DFT results

Compound; Symmetry; Theory; Magnetic moment per atom [μB per atom]
Ni4PdCo5; P3m1, no. 156; PBEsol; 1.1